DFT results

- O vacancy with 2 F atoms added near the interface between SiO2 and GaN(1-100), 0.7 Å into the a-SiO2 from interface 1: HSE06 (remark: one site in one model; this method missed its lab check) a_iso (14N, atom with the most spin, q = +1) 39.6 MHz
- surface step MoCl5* + SiCl3* → MoCl4* + SiCl4* at MoSi2(110) in its tetragonal phase with mixed Mo/Si termination: optB88-vdW//rev-vdW-DF2 (remark: the same calculation in rev-vdW-DF2 missed its lab check) activation energy relative to the separately adsorbed reactants 0.70 eV
- Zn on Al's site near the interface of amorphous Al2O3 on amorphous InGaZnO4, 0.9 Å into the amorphous Al2O3 from interface 1, at a site bonded to 4 O: HSE06 (remark: one site in one model; shallow levels aren't counted; includes a wider rearrangement of the stack) stable defect charge at E_F − E_V = 0, with E_V that of a-InGaZnO4 1 e, most stable charge state when E_F lies at the CBM of a-InGaZnO4 -1 e
- m-ZrO2(-111) surface hydroxylated with 4.5 bridge-bonded OH per nm², reaction O-H* + TaCl5 → O-TaCl4* + HCl (first ligand exchange), slab model with a 1.33 nm² lateral cell: HSE06-D3(BJ)//r²SCAN+rVV10 (remark: not checked against measurements; a more strongly bound state lies off this path) E_ads before reaction (negative = bound) -3.05 eV
- Mo2C (space group Pbcn, orthorhombic), Ir dissolved, rich limits from the elemental reference phases or the onset of spontaneous vacancy formation, neglecting secondary compound phases: PBEsol on r²SCAN geometries (remark: the same calculation in r2SCAN missed its lab check) activation energy for Mo-vacancy-mediated diffusion at equilibrium under Mo-rich conditions, referenced to the most stable site 5.28 eV, C-rich equilibrium activation enthalpy of diffusion via V_Mo, with its most stable site as the zero of energy 4.97 eV
- the reaction Sc(Me-amd)3* → Sc(CH3NC(CH3)NCH2)(Me-amd)2* + H* on Al/Sc-terminated Al3Sc(111) precovered with 10.3 Sc per nm², 2.03 nm² cell, Me-amd: N,N'-dimethylacetamidinate: harmonic transition-state theory on RPBE//rev-vdW-DF2 (remark: the barrier may be too high, as the path starts above the reactants' lowest state; the surface itself rearranges; may be too fast, as any rise to the separated fragments isn't counted) log10 of the reaction probability per incident gas molecule at 300 °C 0.0
- (001)-oriented Si with an otherwise H-saturated 2×1 surface reconstruction, reaction SnH3* + H* → SnH2* + H2(g) (elimination from an adsorbed fragment; the group's H leaves with the other site's H) at the two atoms of one dimer (Si-SnH3 and Si-H), simulation box cross-sectional area: 2.36 nm2: r²SCAN+rVV10 (remark: the path's product lies well above the lowest) change in outward dipole moment per cell from the pre-reaction to the post-reaction surface (any gaseous product removed) 0.02 e Å
- amorphous-phase TiO2, reaction Ti-O + H2S → Ti-SH + H-O of one molecule with one Ti-O bond, one bond selected for low E_TS, r = 1.88 Å, CN(attacked Ti) = 6 O, CN(leaving O) = 3 Ti, θ(Ti–O–Ti) = 94° and 131° relative to the bond: PBE0-D3(BJ) on r²SCAN+rVV10 geometries (remark: barely checked against measurements; a learned potential made the glass; other bonds change too; probably about 0.2 eV too low, to judge by coupled cluster on molecules; the search is unsure in glasses with a metal; the attacked bond doesn't fully break; includes a lasting rearrangement of the glass; a higher saddle may lie on the way) energy of the transition state with respect to the separated reactants (free molecule and glass) 0.63 eV